Computed values

compound & system & method & remark & result \\
\hline
F on O's site in amorphous Ga-Zn oxide (Ga:Zn = 1:5) & mean over sites & DD-PBE0 & a learned potential made the glass; not checked against measurements & energy of the oxygen vacancy filling reaction with half a molecule of F2 (defect charge 0 unfilled and +1 filled, Fermi level at the conduction band minimum, negative if favoured) -3.58 eV; energy of the oxygen vacancy filling reaction with half a molecule of F2 (defect charge +2 unfilled and +1 filled, Fermi level at the conduction band minimum, negative if favoured) -5.33 eV \\
F_O defect in a-In-Ga-Zn-O with a cation ratio of In:Ga:Zn = 3:2:1 & O site with d(O–Ga) = 1.82 Å, d(O–Zn) = 1.88 Å, d(O–In) = 2.14 Å in the defect-free cell & r2SCAN & a learned potential made the glass; not checked against measurements; one site in one model & energy of the oxygen vacancy filling reaction with half a molecule of F2 (defect charge 0 unfilled and +1 filled, Fermi level at the conduction band minimum, negative if favoured) -4.88 eV; energy of the oxygen vacancy filling reaction with half a molecule of F2 (defect charge +2 unfilled and +1 filled, Fermi level at the conduction band minimum, negative if favoured) -4.48 eV \\
F on O's site in amorphous In-Ga oxide (In:Ga = 1:5) & mean over 7 sites with 3 Ga around the replaced O & HSE06 & a learned potential made the glass; not checked against measurements & energy of the oxygen vacancy filling reaction with half a molecule of F2 (defect charge 0 unfilled and +1 filled, Fermi level at the conduction band minimum, negative if favoured) -3.98 eV; energy of the oxygen vacancy filling reaction with half a molecule of F2 (defect charge +2 unfilled and +1 filled, Fermi level at the conduction band minimum, negative if favoured) -4.69 eV \\
nitrogen incorporated in place of oxygen in a low-density amorphous InGaZnO4 network (mass density 5.24 g/cm³) & O site, first coordination shell in the undefected structure: 2 Ga (1.84, 1.84 Å) + 1 Zn (2.04 Å) & HSE06 (relaxed in HSE06) & a learned potential made the glass; not checked against measurements, and a related check on crystals missed; one site in one model & energy of the oxygen vacancy filling reaction with half a molecule of N2 (defect charge 0 unfilled and -1 filled, Fermi level at the conduction band minimum, negative if favoured) 0.55 eV; energy of the oxygen vacancy filling reaction with half a molecule of N2 (defect charge +2 unfilled and -1 filled, Fermi level at the conduction band minimum, negative if favoured) -0.46 eV \\
nitrogen substituting for oxygen in amorphous indium zinc oxide with In:Zn = 1:2 & site: O, original first shell: 3 Zn at 1.92/1.99/2.08 Å + 1 In at 2.10 Å & r2SCAN & a learned potential made the glass; not checked against measurements, and a related check on crystals missed; one site in one model & energy of the oxygen vacancy filling reaction with half a molecule of N2 (defect charge 0 unfilled and -1 filled, Fermi level at the conduction band minimum, negative if favoured) 1.18 eV; energy of the oxygen vacancy filling reaction with half a molecule of N2 (defect charge +2 unfilled and -1 filled, Fermi level at the conduction band minimum, negative if favoured) 1.96 eV \\
F_O defect in a-In-Ga-Zn-O with a cation ratio of In:Ga:Zn = 3:1:1 & O site, originally CN = 4 with r(O–In) = 2.10, 2.18, 2.23, 2.40 Å & HSE06 & a learned potential made the glass; not checked against measurements; one site in one model & energy of the oxygen vacancy filling reaction with half a molecule of F2 (defect charge 0 unfilled and +1 filled, Fermi level at the conduction band minimum, negative if favoured) -4.61 eV; energy of the oxygen vacancy filling reaction with half a molecule of F2 (defect charge +2 unfilled and +1 filled, Fermi level at the conduction band minimum, negative if favoured) -4.14 eV \\
fluorine substituting for oxygen in amorphous indium zinc oxide with In:Zn = 2:1 & oxygen site, original nearest neighbors: Zn 1.98 Å, In 2.12 Å, In 2.12 Å, In 2.59 Å & r2SCAN & a learned potential made the glass; not checked against measurements; one site in one model & energy of the oxygen vacancy filling reaction with half a molecule of F2 (defect charge 0 unfilled and +1 filled, Fermi level at the conduction band minimum, negative if favoured) -6.27 eV; energy of the oxygen vacancy filling reaction with half a molecule of F2 (defect charge +2 unfilled and +1 filled, Fermi level at the conduction band minimum, negative if favoured) -4.22 eV \\
N_O defect in a-In-Ga-Zn-O with a cation ratio of In:Ga:Zn = 1:2:1 & O site, first coordination shell in the undefected structure: 3 Ga at 1.88, 1.93, 1.98 Å & HISS & a learned potential made the glass; not checked against measurements, and a related check on crystals missed; one site in one model; includes a lasting rearrangement of the glass & energy of the oxygen vacancy filling reaction with half a molecule of N2 (defect charge 0 unfilled and -1 filled, Fermi level at the conduction band minimum, negative if favoured) -1.13 eV; energy of the oxygen vacancy filling reaction with half a molecule of N2 (defect charge +2 unfilled and -1 filled, Fermi level at the conduction band minimum, negative if favoured) -1.19 eV \\
chlorine substituting for oxygen in amorphous indium gallium oxide with In:Ga = 3:1 & on a host O site, original nearest neighbours Ga (1.84 Å), Ga (1.98 Å), In (2.24 Å) and In (2.43 Å) & HSE06 & a learned potential made the glass; not checked against measurements; one site in one model; includes a lasting rearrangement of the glass & energy of the oxygen vacancy filling reaction with half a molecule of Cl2 (defect charge 0 unfilled and +1 filled, Fermi level at the conduction band minimum, negative if favoured) -1.89 eV; energy of the oxygen vacancy filling reaction with half a molecule of Cl2 (defect charge +2 unfilled and +1 filled, Fermi level at the conduction band minimum, negative if favoured) -0.88 eV \\
nitrogen-on-oxygen substitutional defect in Ga2O3 (amorphous) & O site, first coordination shell in the undefected structure: 3 Ga at 1.90, 1.90, 1.98 Å & HSE06 & a learned potential made the glass; not checked against measurements, and a related check on crystals missed; one site in one model & energy of the oxygen vacancy filling reaction with half a molecule of N2 (defect charge 0 unfilled and -1 filled, Fermi level at the conduction band minimum, negative if favoured) -1.21 eV; energy of the oxygen vacancy filling reaction with half a molecule of N2 (defect charge +2 unfilled and -1 filled, Fermi level at the conduction band minimum, negative if favoured) -2.45 eV \\
N_O defect in a-In-Ga-Zn-O with a cation ratio of In:Ga:Zn = 10:1:1 & O site, first coordination shell in the undefected structure: 3 In at 2.01, 2.12, 2.14 Å & HSE06 & a learned potential made the glass; not checked against measurements, and a related check on crystals missed; one site in one model & energy of the oxygen vacancy filling reaction with half a molecule of N2 (defect charge 0 unfilled and -1 filled, Fermi level at the conduction band minimum, negative if favoured) 1.81 eV; energy of the oxygen vacancy filling reaction with half a molecule of N2 (defect charge +2 unfilled and -1 filled, Fermi level at the conduction band minimum, negative if favoured) 1.53 eV \\
F_O defect in a-In-Ga-Zn-O with a cation ratio of In:Ga:Zn = 2:3:1 & mean value over the sites & r2SCAN & a learned potential made the glass; not checked against measurements & energy of the oxygen vacancy filling reaction with half a molecule of F2 (defect charge 0 unfilled and +1 filled, Fermi level at the conduction band minimum, negative if favoured) -4.54 eV; energy of the oxygen vacancy filling reaction with half a molecule of F2 (defect charge +2 unfilled and +1 filled, Fermi level at the conduction band minimum, negative if favoured) -4.46 eV \\
nitrogen substituting for oxygen in amorphous indium zinc oxide with In:Zn = 1:1 & local environment of the original O: three Zn–O bonds (1.93, 1.95, 2.18 Å), one In–O bond (2.05 Å) & HSE06 & a learned potential made the glass; not checked against measurements, and a related check on crystals missed; one site in one model & energy of the oxygen vacancy filling reaction with half a molecule of N2 (defect charge 0 unfilled and -1 filled, Fermi level at the conduction band minimum, negative if favoured) 1.47 eV; energy of the oxygen vacancy filling reaction with half a molecule of N2 (defect charge +2 unfilled and -1 filled, Fermi level at the conduction band minimum, negative if favoured) 1.90 eV \\
fluorine substituting for oxygen in amorphous gallium zinc oxide with Ga:Zn = 1:2 & oxygen site, original nearest neighbors: Ga 1.87 Å, Zn 1.99 Å, Zn 2.20 Å, Zn 2.21 Å & DD-PBE0 & a learned potential made the glass; not checked against measurements; one site in one model & energy of the oxygen vacancy filling reaction with half a molecule of F2 (defect charge 0 unfilled and +1 filled, Fermi level at the conduction band minimum, negative if favoured) -3.37 eV; energy of the oxygen vacancy filling reaction with half a molecule of F2 (defect charge +2 unfilled and +1 filled, Fermi level at the conduction band minimum, negative if favoured) -5.65 eV \\
N_O defect in a-In-Ga-Zn-O with a cation ratio of In:Ga:Zn = 2:1:3 & first coordination shell of the O site before defect formation: Ga 1.86 Å, Zn 1.99 Å, Zn 2.07 Å, In 2.24 Å & HISS & a learned potential made the glass; not checked against measurements, and a related check on crystals missed; one site in one model & energy of the oxygen vacancy filling reaction with half a molecule of N2 (defect charge 0 unfilled and -1 filled, Fermi level at the conduction band minimum, negative if favoured) -0.57 eV \\
N_O defect in a-In-Ga-Zn-O with a cation ratio of In:Ga:Zn = 3:1:2 & O site, first coordination shell in the undefected structure: 3 In at 2.03, 2.05, 2.08 Å & HISS & a learned potential made the glass; not checked against measurements, and a related check on crystals missed; one site in one model & energy of the oxygen vacancy filling reaction with half a molecule of N2 (defect charge 0 unfilled and -1 filled, Fermi level at the conduction band minimum, negative if favoured) 0.54 eV; energy of the oxygen vacancy filling reaction with half a molecule of N2 (defect charge +2 unfilled and -1 filled, Fermi level at the conduction band minimum, negative if favoured) -1.10 eV \\
N_O defect in a-In-Ga-Zn-O with a cation ratio of In:Ga:Zn = 1:1:2 & O site with initial bond lengths O–Zn = 1.94 and 2.00 Å, O–In = 2.12 Å, O–Ga = 2.14 Å & DD-PBE0 & a learned potential made the glass; not checked against measurements, and a related check on crystals missed; one site in one model & energy of the oxygen vacancy filling reaction with half a molecule of N2 (defect charge 0 unfilled and -1 filled, Fermi level at the conduction band minimum, negative if favoured) -0.45 eV; energy of the oxygen vacancy filling reaction with half a molecule of N2 (defect charge +2 unfilled and -1 filled, Fermi level at the conduction band minimum, negative if favoured) -2.45 eV \\
F_O defect in a-In-Ga-Zn-O with a cation ratio of In:Ga:Zn = 4:2:3 & on a host O site, original nearest neighbours Ga (1.89 Å), Ga (1.92 Å), In (2.29 Å) and In (2.30 Å) & HSE06 (relaxed in HSE06) & a learned potential made the glass; not checked against measurements; one site in one model & energy of the oxygen vacancy filling reaction with half a molecule of F2 (defect charge 0 unfilled and +1 filled, Fermi level at the conduction band minimum, negative if favoured) -4.78 eV; energy of the oxygen vacancy filling reaction with half a molecule of F2 (defect charge +2 unfilled and +1 filled, Fermi level at the conduction band minimum, negative if favoured) -3.92 eV \\
N_O defect in a-In-Ga-Zn-O with a cation ratio of In:Ga:Zn = 1:4:1 & O site with d(O–Ga) = 1.91 Å, d(O–Zn) = 1.92 Å, d(O–In) = 2.44 Å in the defect-free cell & HSE06 (relaxed in HSE06) & a learned potential made the glass; not checked against measurements, and a related check on crystals missed; one site in one model & energy of the oxygen vacancy filling reaction with half a molecule of N2 (defect charge 0 unfilled and -1 filled, Fermi level at the conduction band minimum, negative if favoured) -0.44 eV; energy of the oxygen vacancy filling reaction with half a molecule of N2 (defect charge +2 unfilled and -1 filled, Fermi level at the conduction band minimum, negative if favoured) -0.28 eV \\
nitrogen substituting for oxygen in amorphous indium zinc oxide with In:Zn = 1:5 & on a host O site, original nearest neighbours Zn (1.98 Å), Zn (2.01 Å), In (2.16 Å) and In (2.23 Å) & HSE06 (relaxed in HSE06) & a learned potential made the glass; not checked against measurements, and a related check on crystals missed; one site in one model & energy of the oxygen vacancy filling reaction with half a molecule of N2 (defect charge 0 unfilled and -1 filled, Fermi level at the conduction band minimum, negative if favoured) 0.35 eV; energy of the oxygen vacancy filling reaction with half a molecule of N2 (defect charge +2 unfilled and -1 filled, Fermi level at the conduction band minimum, negative if favoured) 0.22 eV \\
Cl on O's site in amorphous Ga-Zn oxide (Ga:Zn = 2:1) & at an O site originally bonded to Ga at 1.87 Å, Ga at 1.90 Å, Ga at 1.94 Å & r2SCAN & a learned potential made the glass; not checked against measurements; one site in one model & energy of the oxygen vacancy filling reaction with half a molecule of Cl2 (defect charge 0 unfilled and +1 filled, Fermi level at the conduction band minimum, negative if favoured) -1.66 eV; energy of the oxygen vacancy filling reaction with half a molecule of Cl2 (defect charge +2 unfilled and +1 filled, Fermi level at the conduction band minimum, negative if favoured) -2.45 eV \\
F on O's site in amorphous In-Ga oxide (In:Ga = 1:2) & at an O site originally bonded to Ga at 1.85 Å, In at 2.12 Å, In at 2.19 Å, Ga at 2.21 Å & HSE06 & a learned potential made the glass; not checked against measurements; one site in one model & energy of the oxygen vacancy filling reaction with half a molecule of F2 (defect charge 0 unfilled and +1 filled, Fermi level at the conduction band minimum, negative if favoured) -4.01 eV; energy of the oxygen vacancy filling reaction with half a molecule of F2 (defect charge +2 unfilled and +1 filled, Fermi level at the conduction band minimum, negative if favoured) -4.86 eV \\
F_O defect in a-In-Ga-Zn-O with a cation ratio of In:Ga:Zn = 2:1:1 & mean value over the sites & HSE06 & a learned potential made the glass; not checked against measurements & energy of the oxygen vacancy filling reaction with half a molecule of F2 (defect charge 0 unfilled and +1 filled, Fermi level at the conduction band minimum, negative if favoured) -4.40 eV; energy of the oxygen vacancy filling reaction with half a molecule of F2 (defect charge +2 unfilled and +1 filled, Fermi level at the conduction band minimum, negative if favoured) -4.48 eV \\
fluorine substituting for oxygen in amorphous gallium zinc oxide with Ga:Zn = 1:1 & O site, first coordination shell in the undefected structure: 2 Ga (1.84, 1.89 Å) + 1 Zn (1.91 Å) & HISS & a learned potential made the glass; not checked against measurements; one site in one model; includes a lasting rearrangement of the glass & energy of the oxygen vacancy filling reaction with half a molecule of F2 (defect charge 0 unfilled and +1 filled, Fermi level at the conduction band minimum, negative if favoured) -3.81 eV; energy of the oxygen vacancy filling reaction with half a molecule of F2 (defect charge +2 unfilled and +1 filled, Fermi level at the conduction band minimum, negative if favoured) -5.90 eV \\